Computed values

LAK on r2SCAN geometries run on amorphous indium gallium oxide with an atomic In:Ga ratio of 2:1, Ga atom (bonded to 4 O; 2.40 Å from the defect) at interstitial H (charge -1; as H on metal; nearest metals In at 1.8 Å, In at 2.0 Å, Ga at 2.4 Å, Ga at 3.3 Å and Ga at 3.6 Å) (remark: such values missed their lab check; a learned potential made the glass; usually not the lowest form at this charge) finished: ⁷¹Ga QCC (C_Q) = -8.5 MHz
r2SCAN run on amorphous In-Ga-Zn-O (In:Ga:Zn = 1:4:1), Ga atom (bonded to 4 O at 1.82 to 1.86 Å) (the 2nd highest in coupling of 3 such), quenched structure 3, no defects (remark: such values missed their lab check; a learned potential made the glass) finished: ⁷¹Ga QCC (C_Q) = 16.2 MHz, asymmetry η_Q of the quadrupole coupling tensor = 0.83